Calculated properties

PBEsol run on rhombohedral TaBiBa2O6, Ta_Ba×, 40-atom host supercell finished: total magnetic moment per cell = 1 Bohr magnetons, max. atomic spin moment m_s = 0.101 Bohr magnetons
r²SCAN+rVV10 run on In2HfSe3 (space group P21/m) (remark: doubtful: it includes the strain energy of another functional's geometry) finished: formation energy per atom = -0.92 eV per atom
MGGAC run on cubic AlCuPtZr (space group F-43m), (110) surface, film 8.9 angstroms in thickness finished: work function = 4.09 eV
MACE-MPA-0 (machine-learned potential) run on α-diplatinum silicide, Cu_Si, 1 of 8 replaced (remark: doubtful: the cell's symmetry or starting geometry may have kept it from a lower structure) finished: substitutional energy = 2.00 eV
PBEsol run on Rb2Al2As2O (space group P-1) (remark: doubtful) finished: directional harmonic mean hole mass ⟨1/m_h*⟩⁻¹ = 0.440 m_e
r²SCAN+SOC run on tetragonal InLa4Te3 (space group I4/mmm) finished: density of states within about 0.2 eV of the Fermi energy = 0.399 states/eV per atom
HSE06 run on tetragonal TiSc2As3 (space group I4/mmm), (110) surface, film 8.0 angstroms in thickness finished: calculated E_g = 0.00 eV
HSE06 run on hexagonal Ba2Li2PSb (space group P-6m2), (11-20) surface, film 9.4 angstroms in thickness finished: ionisation energy = 3.19 eV
r2SCAN run on orthorhombic In4NiCa (space group Cmcm) finished: density of states within about 0.4 eV of the Fermi energy = 0.369 states/eV per atom
PBEsol run on LaPt3B (space group P4mm) finished: formation energy per atom = -0.89 eV per atom
MACE-MPA-0 (machine-learned potential) run on orthorhombic MoP2 (molybdenum diphosphide) (space group Cmc21), Ni_Mo, 1 of 12 replaced finished: substitutional energy = 1.90 eV
vdW-DF2 run on trigonal GaIn2As2Sb (space group P-3m1) finished: density of states within about 0.2 eV of the Fermi energy = 0.485 states/eV per atom